{"compound": "free-standing (101) slab of tetragonal (P42/nmc) ZrO2 with 6 cation layers", "system": "indexed on a 3.6 × 3.6 × 5.2 Å cell, bare, doped with 1 Ge for Zr per 45 Å² cell, dopants in the outermost cation layer", "method": "PBEsol on r²SCAN+rVV10 geometries", "remark": "not checked against measurements", "solution energy (taking up rutile GeO2 and giving off monoclinic ZrO2) [eV per Ge]": 0.180, "change on doping in the vacuum-level step (face near the dopants minus far face) [eV]": 0.00}
{"compound": "a free-standing (001) film of 6 cation layers cut from polar orthorhombic (Pca21) Hf0.5Zr0.5O2", "system": "polar axis c, Hf and Zr in alternate planes, 1×2 cell, with 2 × (OH⁻ added on the positive face and H⁺ added on the negative face), doped with 1 Ge for Hf per 53 Å² cell, dopants in the outermost cation layer at the polarization's negative face", "method": "LDA on r²SCAN+rVV10 geometries", "remark": "not checked against measurements; includes a lasting rearrangement of the host", "solution energy (taking up rutile GeO2 and giving off monoclinic HfO2) [eV per Ge]": -0.414}